Computed values

When a regular C-C bond plus S near the SiO2-on-4H-SiC interface, polar faces, model 4 (1.1 Å into the 4H-SiC from interface 1, the Si face, (0001), of 4H-SiC against SiO2) is calculated with r²SCAN (remark: one site in one model; shallow levels aren't counted; the defect moves or rebonds away from this site), the stable charge across the gap of 4H-SiC is 0.00 e.
We ran HSE06 on a two-Si-backed N dangling-bond trap near Si3N4 on polar-face Al0.25Ga0.75N (2.4 Å into the amorphous Si3N4 from interface 2, the N face, (000-1), of Al0.25Ga0.75N against Si3N4, total charge 0, reaction: N-H + H′2 → N-H′ + HH′) (remark: one path at one site in one model; an end point may not be fully relaxed; the path dips below its end; not checked against measurements) and found that its energy of the final state relative to the neutral passivated site alone and H2 in the gas is 0.41 eV.